Calculated properties

1. diffusion of the pair of substitutional Cl and a vacancy on Ni sites along the Σ3 (111)[1-10] symmetric tilt grain boundary in CsCl-type NiAl: GGA-PBEsol (remark: not checked against measurements) segregation energy relative to the same defect in bulk NiAl (negative = favourable) -2.18 eV
2. hydrolytic cleavage of the Si–N bond in water, aided by H3PO4, at a SiF-NH vertex of the otherwise H-capped Si4(NH)6 cage used to model silicon nitride, 3 additional explicit water molecules, 1 M etchant, associative mechanism: ωB97M-V/C-PCM//B3LYP-D4 (remark: this method missed its lab check) Gibbs energy ΔG of the post-reactive complex relative to the reactants at infinite separation (25 °C) -115.4 kJ/mol
3. elementary step Al(acac)(CH3CH(CH2)CH3)2* → Al(acac)(CH3CH(CH2)CH3)* + CH3CH(CH2)CH3* over CoAl(110) with mixed Al/Co termination, acac: acetylacetonate: rev-vdW-DF2 (remark: this method missed its lab check; the program warned about an electronic state; an earlier saddle may be higher) barrier height from the adsorbed reactant to the transition state 0.74 eV, energy of the activated complex relative to the reactant in the gas phase -1.33 eV
4. 5-atom Ru cluster on β-Si3N4(10-10) with 4.5 NH2 and 4.5 NH per nm², best structure from the search, no reaction with the substrate: r2SCAN+rVV10 (remark: this method missed its lab check; may include a change of the surface itself; an atom lies within the surface; rests on an intact structure that is metastable against reacting with the surface) energy released per atom when isolated adatoms aggregate into the cluster (positive if exothermic) 2.32 eV, energy to remove one atom from the cluster as an isolated adatom 3.22 eV, excess energy per atom relative to the bulk metal 2.88 eV, average binding energy per atom of the supported cluster, free-atom reference (positive = bound) 3.79 eV, energy required to break up into separate 3- and 2-atom clusters on the surface 4.40 eV
5. gas-phase dissociative electron attachment e⁻ + SiMe3(NMe2) → SiMe3 + NMe2⁻: ωB97M-V//ωB97X-D3(BJ) (remark: not checked against measurements) 0 K thermochemical threshold energy 3.67 eV
6. C14 LaOs2, structure optimized with r2SCAN: HSE ballistic conductance per unit area across the (0001) plane 0.433 ×10¹⁵ S/m², ballistic conductance per unit area across the (10-10) plane 0.565 ×10¹⁵ S/m², ballistic conductance per unit area across the (11-20) plane 0.571 ×10¹⁵ S/m², ballistic conductance per unit area across the (10-11) plane 0.560 ×10¹⁵ S/m²
7. gas-phase dissociative ionization e⁻ + RhCp2 → RhCp⁺ + Cp + 2 e⁻: PBE0-D3(BJ)//ωB97X-D3(BJ) (remark: not checked against measurements) 0 K thermochemical threshold energy 10.26 eV
8. Pt-for-Ti substitution in amorphous TiN, averaged over sites: r²SCAN (remark: not checked against measurements; a learned potential made the glass; some hops differ from the host atom's; sites were chosen for an easy hop of the host's atom) vacancy binding energy, Eb, with a neighbouring Ti vacancy (positive if attractive) -0.28 eV, vacancy-hop activation energy relative to Ti self-diffusion (migration barrier difference minus binding energy) -0.50 eV
9. wurtzite GaN in P63mc, As migration by the interstitial mechanism, path: the lowest for long-range travel within one plane, charge +3: DD-r2SCAN (remark: a rival form or path lies close; not checked against measurements) lowest principal value of the migration dipole tensor, P_saddle − ⟨P_ground⟩ with the ground state averaged over its orientations (positive when it dilates the lattice) -16.2 eV, intermediate principal value of the saddle-point elastic dipole tensor relative to the orientation-averaged ground state (positive = expansive) 2.4 eV, largest principal value of the saddle-point elastic dipole tensor relative to the orientationally averaged ground-state dipole tensor (positive for lattice expansion) 15.5 eV
10. diamond cubic Si, substitutional selenium dopant, charge state +1, 1 unpaired electron, free-carrier scattering neglected, defect concentration 1 × 10²⁰ cm⁻³: PBEsol (partly with r2SCAN force constants) + T-matrix and Boltzmann transport (remark: the same calculation in r2SCAN missed its lab check on dopants that give free carriers; leaves out scattering by the defect's spin or reorientation; from a small supercell, whose images affect the defect strongly) mean phonon-defect scattering rate at 1 THz (mass perturbation only) 0.12 ns⁻¹, mean phonon-defect scattering rate at 1.5 THz (mass perturbation only) 0.77 ns⁻¹, mean phonon-defect scattering rate at 2 THz (mass perturbation only) 3.8 ns⁻¹, mean phonon-defect scattering rate at 3 THz (mass perturbation only) 100 ns⁻¹, mean phonon-defect scattering rate at 4 THz (mass perturbation only) 53 ns⁻¹, mean phonon-defect scattering rate at 6 THz (mass perturbation only) 36 ns⁻¹
11. amorphous HfO2 with 6.7 OH per nm², reaction O-H* + Hf(NEtMe)4 → O-Hf(NEtMe)3* + HNEtMe (Hf(NEtMe)4 = tetrakis(ethylmethylamido)hafnium) at a full inhibitor layer of acetylacetone (enol) (bound by Hacac + OH* → C5H7O2* + H2O; 3.3 per nm²), 1.19 nm² cell: optB88-vdW//r2SCAN+rVV10 (remark: not checked against measurements; a surface atom is drawn up, over an unknown barrier; an unconfirmed saddle; crowded by its periodic images; one patch of a glass that a learned potential made) activation barrier relative to the adsorbed state 1.98 eV
12. gas-phase dissociative electron attachment e⁻ + ZnMe(NHMe) → ZnMe + NHMe⁻: PBE0-D3(BJ)//ωB97X-D3(BJ) (remark: not checked against measurements) 0 K thermochemical threshold energy 2.82 eV
13. gas-phase reaction AlF3(SMe2) → AlF3 + Me2S: CCSD(T)//PBE0-D3(BJ) bond dissociation enthalpy at 298 K 120.1 kJ/mol
14. gaseous CHFBr⁻, singlet, anion of: bromofluoromethyl radical: ωB97X-D3(BJ) mode 1 harmonic frequency (6 modes sorted low to high) 203 cm^-1, mode 2 harmonic frequency (6 modes sorted low to high) 420 cm^-1, mode 3 harmonic frequency (6 modes sorted low to high) 886 cm^-1, mode 4 harmonic frequency (6 modes sorted low to high) 1033 cm^-1, mode 5 harmonic frequency (6 modes sorted low to high) 1339 cm^-1, mode 6 harmonic frequency (6 modes sorted low to high) 2874 cm^-1
15. amorphous InGaO_x (In/Ga = 3/1), O atom (bonded to 2 In and 1 Ga; 2.78 Å from the defect) at interstitial H (charge +1; as a hydroxyl; nearest metals In at 2.7 Å, In at 2.8 Å, In at 2.8 Å, Ga at 3.0 Å and In at 3.2 Å): r²SCAN (remark: not checked against measurements; a learned potential made the glass; includes a lasting rearrangement of the glass; without the cell's charged background, about 0.2 eV higher per unit of positive charge; with the core hole its sign may differ) initial-state O 1s core-level binding energy shift relative to the O average in the defect-free film -0.28 eV, initial-state O 1s core-level binding energy shift relative to the same atom in the defect-free structure -0.28 eV
16. In2O3 in the amorphous phase, O atom (bonded to 4 In; 3.23 Å from the defect) at interstitial H (charge -1; as H on metal; nearest metals In at 1.7 Å, In at 2.0 Å, In at 3.0 Å, In at 3.1 Å and In at 3.1 Å): r²SCAN (remark: not checked against measurements; a learned potential made the glass; usually not the lowest form at this charge; includes a lasting rearrangement of the glass; without the cell's charged background, about 0.2 eV higher per unit of positive charge; with the core hole its sign may differ) initial-state O 1s core-level binding energy shift relative to the O average in the defect-free film 0.31 eV, initial-state O 1s core-level binding energy shift relative to the same atom in the defect-free structure -0.16 eV